monoclinic Cu2 Ga4 Mg3 in No. 12 / r²SCAN / electric field gradient (EFG) Vzz at copper nuclei 3.75 ×10²¹ V/m² / asymmetry parameter of the electric field gradient at Cu 0.14 / unsigned quadrupole coupling constant (QCC) of Cu 20.0 MHz / highest NQR transition frequency for Cu 10.0 MHz
monoclinic Cl11 Cs1 Sn5 in No. 12 / r2SCAN+rVV10 / electric field gradient (EFG) Vzz at cesium nuclei -6.53 ×10²¹ V/m² / asymmetry parameter of the electric field gradient at Cs 0.87 / unsigned quadrupole coupling constant (QCC) of Cs 0.542 MHz / highest NQR transition frequency for Cs 0.107 MHz